Simulation summary

[PBE+D3(BJ)] BaCaF4 (space group R-3m, rhombohedral), substitutional Na impurity at the Ba site (Na_{Ba}), sublattice concentration 1/4: net spin magnetisation per cell = 0.998 μ_B, maximum spin magnetic moment on a single atom = 0.143 μ_B
[DFT-r2SCAN] MnCr2O4 (space group F-43m), Ge substituting for Cr, 1 in 8 (remark: doubtful: the moment doesn't fit the electron count, so bands are partly filled on this k-mesh): net spin magnetisation per cell = 20.16 μ_B, maximum spin magnetic moment on a single atom = 3.911 μ_B
[vdW-DF2] calcite-type AlBO3 (space group R-3c), Ge substituting for B, 1 in 8: net spin magnetisation per cell = 1 μ_B, maximum spin magnetic moment on a single atom = 0.403 μ_B
[DFT-PBE] InAlPAs (space group Pm, monoclinic), substitutional Sn impurity at the As site (Sn_{As}) (site 2 of 3), sublattice concentration 1/6 (remark: doubtful): net spin magnetisation per cell = 0.270 μ_B, maximum spin magnetic moment on a single atom = 0.033 μ_B
[DFT-r2SCAN] SmSI-type HfNCl, neutral Hf interstitial (Hf_{i}), (0001) biaxial strain ε = +1.6% (indexed on the ordered crystal's axes), 24 atoms per cell (remark: doubtful: the moment doesn't fit the electron count, so bands are partly filled on this k-mesh): net spin magnetisation per cell = 2.114 μ_B, maximum spin magnetic moment on a single atom = 1.118 μ_B
[SCAN] Mg4TeSe3 (space group P-43m, cubic), neutral Mg monovacancy (V_{Mg}), 32-atom host supercell: net spin magnetisation per cell = 2 μ_B, maximum spin magnetic moment on a single atom = 0.322 μ_B
[DFT-PBEsol] CdGa2O4 spinel, substitutional N impurity at the O site (N_{O}), dopant: N, 3.12%: net spin magnetisation per cell = 0.999 μ_B, maximum spin magnetic moment on a single atom = 0.373 μ_B
[DFT-r2SCAN] PbTiO3 (space group Cmm2, orthorhombic), substitutional P impurity at the O site (P_{O}) (2-fold site), -2.4% biaxial strain in the (110) plane, 1/24 doping: net spin magnetisation per cell = 1 μ_B, maximum spin magnetic moment on a single atom = 0.320 μ_B
[DFT-r2SCAN] Ba2CaWO6 (space group I4/m), neutral Ba vacancy, 30-atom cell: net spin magnetisation per cell = 2 μ_B, maximum spin magnetic moment on a single atom = 0.520 μ_B
[DFT-HSE06] CaMn2Si4O12 (space group C2, monoclinic), neutral O monovacancy (V_{O}) (site 2 of 6), 38-atom host supercell: net spin magnetisation per cell = 16 μ_B, maximum spin magnetic moment on a single atom = 3.318 μ_B
[DFT-PBEsol] Al2PAs (space group P3m1, trigonal), neutral As monovacancy (V_{As}) (site 2 of 3), 48-atom host supercell (remark: doubtful: the moment doesn't fit the electron count, so bands are partly filled on this k-mesh): net spin magnetisation per cell = 0.778 μ_B, maximum spin magnetic moment on a single atom = 0.052 μ_B
[HSE06+D3(BJ)] Ga2AlP3 (space group P3m1, trigonal), neutral P monovacancy (V_{P}) (next to 3 Al and 1 Ga), 24-atom host supercell (remark: doubtful): net spin magnetisation per cell = 0.500 μ_B, maximum spin magnetic moment on a single atom = 0.038 μ_B
[DFT-PBEsol] CsCrS2 (space group R-3m, rhombohedral), substitutional P impurity at the S site (P_{S}), sublattice concentration 1/14: net spin magnetisation per cell = 20 μ_B, maximum spin magnetic moment on a single atom = 2.714 μ_B
[DFT-r2SCAN] Ba2SrTi3O9 (space group Pm, monoclinic), neutral Ti monovacancy (V_{Ti}) (site 1 of 2), 30-atom host supercell: net spin magnetisation per cell = 3.999 μ_B, maximum spin magnetic moment on a single atom = 0.561 μ_B
[DFT-PBEsol] ZnInAlO4 (space group Imma, orthorhombic), neutral In monovacancy (V_{In}), 28-atom host supercell: net spin magnetisation per cell = 3 μ_B, maximum spin magnetic moment on a single atom = 0.328 μ_B
[DFT-r2SCAN] Ga2Al3P4As (space group Cm), neutral Ga-on-P antisite (site 3 of 4), 30-atom cell (remark: doubtful: the moment doesn't fit the electron count, so bands are partly filled on this k-mesh): net spin magnetisation per cell = 1.745 μ_B, maximum spin magnetic moment on a single atom = 0.256 μ_B
[DFT-PBE] SiO2 (space group P1, triclinic), substitutional Ga impurity at the Si site (Ga_{Si}) (site 4 of 4), sublattice concentration 1/8: net spin magnetisation per cell = 1 μ_B, maximum spin magnetic moment on a single atom = 0.183 μ_B
[vdW-DF-cx] InGaS2 (space group P-6m2, hexagonal), substitutional Cd impurity at the In site (Cd_{In}), dopant: Cd, 12.5% (remark: doubtful): net spin magnetisation per cell = 0.197 μ_B, maximum spin magnetic moment on a single atom = 0.040 μ_B
[DFT-HSE06] WS2, substitutional As impurity at the S site (As_{S}) in a sheet, dopant: As, 12.5% (remark: doubtful): net spin magnetisation per cell = 0.333 μ_B, maximum spin magnetic moment on a single atom = 0.105 μ_B
[DFT-PBEsol] Al2O3 (space group R3m, rhombohedral), substitutional Zn impurity at the Al site (Zn_{Al}) (6-fold site), sublattice concentration 1/14: net spin magnetisation per cell = 0.926 μ_B, maximum spin magnetic moment on a single atom = 0.102 μ_B
[DFT-r2SCAN] Sc2AsPO8 (space group I-4m2, tetragonal), neutral Sc monovacancy (V_{Sc}) (site 1 of 2), 36-atom host supercell: net spin magnetisation per cell = 2.999 μ_B, maximum spin magnetic moment on a single atom = 0.424 μ_B
[DFT (LDA)] PbSbO2Br (space group I4mm, tetragonal), neutral Br monovacancy (V_{Br}), 25-atom host supercell (remark: doubtful): net spin magnetisation per cell = 0.000 μ_B, maximum spin magnetic moment on a single atom = 0.000 μ_B
[revPBE] InGaO3 (space group R-3), neutral In vacancy, 40-atom cell: net spin magnetisation per cell = 3 μ_B, maximum spin magnetic moment on a single atom = 0.507 μ_B
[DFT-PBE] CsCl-type CsBr (space group Pm-3m, cubic), neutral interstitial Li atom (Li_{i}), 32-atom host supercell: net spin magnetisation per cell = 0.935 μ_B, maximum spin magnetic moment on a single atom = 0.254 μ_B